Calculated properties

When Al1 Mg1 Zr1 (P-62m) is calculated with DFT-r2SCAN, the interband contribution to ε2 at 3 eV is 13 and the interband contribution to ε2 at 5 eV is 8.6.
When Br1 Mn1 O2 Sr1 (Cmcm) is calculated with r2SCAN+U, the Vzz(Sr) is 2.95 ×10²¹ V/m², the quadrupole asymmetry parameter for strontium is 0.43, the absolute value of eQV_zz/h at the strontium nucleus is 21.7 MHz, the highest-frequency Sr NQR line is 3.57 MHz, the Vzz(Mn) is 10.7 ×10²¹ V/m² and the quadrupole asymmetry parameter for manganese is 0.13.
We ran DFT-r2SCAN on SrO2 (Immm) and found that its 2p-projected electron count per O site in the occupied bands is 4.7 and its barycentre of the filled part of the O 2p band referenced to the valence band edge Ev is -3.04 eV.
We ran r2SCAN+rVV10 on CoTa4Te4 (Pbam) and found that its calculated bandgap energy is 0.00 eV.
When K2NiF4-type K2MgF4 is calculated with DFT-r2SCAN, the hole effective mass in the ab plane is 10 m_0 and the m*h,∥c is 7.2 m_0.
We ran DFT-r2SCAN on B4 Mn1 Nd1 (Pbam) and found that its Vzz(Mn) is -4.60 ×10²¹ V/m², its quadrupole asymmetry parameter for manganese is 0.71, its absolute value of eQV_zz/h at the manganese nucleus is 36.7 MHz and its highest-frequency Mn NQR line is 10.2 MHz.
We ran r2SCAN+rVV10 on Cs1 Mn1 Se3 Sm1 (Cmcm) and found that its electron density-of-states effective mass is 3.2 m_0, its effective DOS Nc (T = 300 K) is 1.4e+20 cm⁻³, its energy difference from the first conduction band to the next with the same spin is 0.04 eV, its mh* is 3.7 m_0, its effective hole mass for density of states calculations is 6.5 m_0 and its VB effective density of states at 300 K is 4.1e+20 cm⁻³.
We ran DFT-r2SCAN on Al6 Cu5 Rh1 (Cmmm) and found that its bare Drude plasma energy is 5.17 eV, its minimum unscreened plasma energy over polarizations is 4.79 eV, its lowest plasmon frequency is 16.93 eV, its −ε1/ε2 at 633 nm is 0.09, its solar energy absorption of an opaque layer is 35 % and its light transmittance τv of a 10 nm layer is 15 %.